Calculated properties

r2SCAN+rVV10 run on PdSr4 [I4/mmm] finished: visible transmittance T_vis at a film thickness of 10 nm = 59 %, hyperbolic spectral bandwidth Δ(ħω) = 0.00 eV, absorptive part ε_2 of the interband dielectric function averaged from 800 to 2500 nm = 32
r2SCAN+rVV10 run on CaInSe2 [P4/mmm] finished: visible transmittance T_vis at a film thickness of 10 nm = 81 %, hyperbolic spectral bandwidth Δ(ħω) = 0.24 eV, absorptive part ε_2 of the interband dielectric function averaged from 800 to 2500 nm = 0.00
r2SCAN+rVV10 run on La6PS3Se2 [C2/m] finished: visible transmittance T_vis at a film thickness of 10 nm = 79 %, hyperbolic spectral bandwidth Δ(ħω) = 0.00 eV, absorptive part ε_2 of the interband dielectric function averaged from 800 to 2500 nm = 6.7
DFT-r2SCAN run on Au3BiCa2 [Pmm2] finished: visible transmittance T_vis at a film thickness of 10 nm = 34 %, hyperbolic spectral bandwidth Δ(ħω) = 0.00 eV, absorptive part ε_2 of the interband dielectric function averaged from 800 to 2500 nm = 12
DFT-r2SCAN run on NS3Y4 [I4/mmm] finished: visible transmittance T_vis at a film thickness of 10 nm = 83 %, hyperbolic spectral bandwidth Δ(ħω) = 0.00 eV, absorptive part ε_2 of the interband dielectric function averaged from 800 to 2500 nm = 16
r2SCAN+rVV10 run on CuFr2O2Rb2 [C2/m] finished: visible transmittance T_vis at a film thickness of 10 nm = 91 %, hyperbolic spectral bandwidth Δ(ħω) = 0.58 eV, absorptive part ε_2 of the interband dielectric function averaged from 800 to 2500 nm = 2.9
DFT-r2SCAN run on YSc3Zr2N6 [C2/m] finished: visible transmittance T_vis at a film thickness of 10 nm = 93 %, hyperbolic spectral bandwidth Δ(ħω) = 0.00 eV, absorptive part ε_2 of the interband dielectric function averaged from 800 to 2500 nm = 2.4
DFT-r2SCAN run on Cu2GaSr [P63/mmc] finished: visible transmittance T_vis at a film thickness of 10 nm = 47 %, hyperbolic spectral bandwidth Δ(ħω) = 0.20 eV, absorptive part ε_2 of the interband dielectric function averaged from 800 to 2500 nm = 16
DFT-r2SCAN run on YSc5S6 [C2/m] finished: visible transmittance T_vis at a film thickness of 10 nm = 78 %, hyperbolic spectral bandwidth Δ(ħω) = 0.00 eV, absorptive part ε_2 of the interband dielectric function averaged from 800 to 2500 nm = 3.3
DFT-r2SCAN run on AuMg3Y3Zn2 [P-62m] finished: visible transmittance T_vis at a film thickness of 10 nm = 30 %, hyperbolic spectral bandwidth Δ(ħω) = 0.00 eV, absorptive part ε_2 of the interband dielectric function averaged from 800 to 2500 nm = 34
DFT-r2SCAN run on Sc4Se5Y [Immm] finished: visible transmittance T_vis at a film thickness of 10 nm = 77 %, hyperbolic spectral bandwidth Δ(ħω) = 0.00 eV, absorptive part ε_2 of the interband dielectric function averaged from 800 to 2500 nm = 3.3
DFT-r2SCAN run on La3NO2 [Fddd] finished: visible transmittance T_vis at a film thickness of 10 nm = 90 %, hyperbolic spectral bandwidth Δ(ħω) = 0.00 eV, absorptive part ε_2 of the interband dielectric function averaged from 800 to 2500 nm = 1.4